Within optB88-vdW//rev-vdW-DF2, the reaction Ru(dmbd)* → Ru* + dmbd* on Ru(10-11) (dmbd: 2,3-dimethylbutadiene) (remark: the same calculation in rev-vdW-DF2 missed its lab check; an earlier saddle may be higher) is found to have a barrier height from the adsorbed reactant to the transition state of 0.42 eV.

gaseous GaBr3(NH2Me) was studied in PBE0-D3(BJ), where its Ga-Br bond distance, center to ligand equals 2.299 Å, its Ga-N bond distance, center to ligand equals 2.055 Å, its q(Ga) of the central atom, IAO equals 0.59 e and its central-atom Ga charge from Bader charge analysis equals 1.49 e.

Within ωB97M-V//r²SCAN+rVV10, the reaction NH2* + EtOH → OEt* + NH3 (EtOH = ethanol) on a-Si3N4 surface bearing 4.3 NH2 groups and 4.3 NH groups per nm² (cell footprint 1.16 nm²) (remark: r2SCAN+rVV10 missed its lab check on barriers; its edge-sharing tetrahedra may be unusually reactive; one patch of a glass that a learned potential made; the slab has a lower form) is found to have an activation energy E_a referenced to the adsorbed state of 1.62 eV and an E_TS relative to the separated reactants of 0.78 eV.

The O atom (of those within 4 Å) whose 1s level changes most at an O vacancy holding one H (charge -1; with two electrons trapped on metals) in a-GaZnO (Ga:Zn = 1:5) was studied in HSE06 ΔSCF on r²SCAN geometries (remark: not checked against measurements; a learned potential made the glass; without the cell's charged background, about 0.2 eV higher per unit of positive charge; some sites may ionize in a larger cell; most sites are probably less stable than at charge +1), where its ΔE_B(O 1s) relative to the O average in the defect-free film (mean of 6 sites) equals -0.54 eV, its O 1s binding energy minus its mean over O atoms in the defect-free film, lowest of 6 sites equals -1.22 eV and its E_b(O 1s, highest of 6 sites) − E_b(O 1s, defect-free film mean) equals 0.00 eV.

Within optB88-vdW//rev-vdW-DF2, SiHCl3* → SiHCl2* + Cl* on Rh(211) (remark: not checked against measurements) is found to have an energy change of the surface reaction, each species adsorbed on its own of -1.79 eV.

the reaction cyclo[CH2CH2CH2CHCH]* → cyclo[CH2CH2CHCHCH]* + H* on Al-terminated RuAl(100) was studied in RPBE//rev-vdW-DF2 (remark: not checked against measurements), where its energy change of the surface reaction, each species adsorbed on its own equals 0.28 eV.

Within PBE0-D3(BJ), gaseous AlEt is found to have a μ of 0.82 D, an energy of the highest occupied molecular orbital of -5.45 eV, a calculated E_LUMO − E_HOMO of 3.98 eV, a zero-point energy (ZPE) of 164.8 kJ mol⁻¹, a standard entropy S° at 298 K of 289 J/(mol K) and a calculated harmonic wavenumber of the strongest IR absorption band of 3087 cm⁻¹.

the aqueous equilibrium [VOF(OH)2] + HF + H2O ⇌ [VOF2(OH)(H2O)2] was studied in ωB97M-V/SMD//B3LYP-D4 with no outer waters (remark: not checked against measurements, and ωB97M-V/SMD's mean absolute error on binding constants is 8.1 log units), where its decimal logarithm of the equilibrium constant K at 25 °C equals 2.0 and its Δ_rG° at 25 °C equals -11.4 kJ mol⁻¹.

the complex formation step [GaF5(H2O)]²⁻ + F⁻ ⇄ [GaF6]³⁻ + H2O in aqueous medium was studied in ωB97M-V/SMD//B3LYP-D4 with 12 explicit outer waters (remark: this method missed its lab check; the method's mean absolute error on like measurements is 1.8 log units), where its log10 of the stability constant at 25 °C equals 0.2 and its Δ_rG° at 25 °C equals -1.2 kJ mol⁻¹.

An In atom (neighbours O at 2.02, 2.13, 2.16, 2.18 and 2.20 Å; H at 2.09 Å; nearest metal Zn at 2.88 Å; 2.09 Å from the defect) at an O vacancy holding two H (charge +1; as two H on metals; the missing O was bonded to 1 In, 1 Ga and 1 Zn; nearest metals Zn at 1.7 Å, Ga at 2.0 Å, In at 2.3 Å, Ga at 2.8 Å and Zn at 3.6 Å) in non-crystalline In–Ga–Zn oxide with [In]:[Ga]:[Zn] = 2:1:1 was studied in HSE06 on r²SCAN geometries (remark: a learned potential made the glass; the structure isn't a minimum in HSE06; this method's Ga and In couplings were 30 to 70% too small in two measured radicals; the isotropic part lacks core polarization; this form is never the stable one in HSE06), where its ¹¹⁵In Fermi contact hyperfine coupling equals -75.3 MHz, its principal hyperfine parameter A_ii of ¹¹⁵In (smallest in magnitude) equals -57.4 MHz, its ¹¹⁵In HFCC (intermediate-magnitude principal component) equals -82.6 MHz and its ¹¹⁵In hyperfine coupling tensor principal component (largest in magnitude) equals -85.7 MHz.

the gas-phase dissociation TaO(OMe)3⁺ → Ta(OMe)3⁺ + O was studied in ωB97M-V//ωB97X-D3(BJ) (remark: not checked against measurements), where its dissociation energy D_0 equals 4.25 eV.

wurtzite AlN co-doped with Zn (16.7% of cation sites) and V (8.33% of cation sites) (fully relaxed, single Al36Zn8V4N48 SQS, single domain) was studied in hybrid DFT (HSE06) (remark: the same calculation in r2SCAN+rVV10 missed its lab check), where its d33 equals 5.4 pm/V, its d31 equals -2.1 pm/V, its d15 equals -2.1 pm/V and its d33,f (clamped film, along c) equals 3.98 pm/V.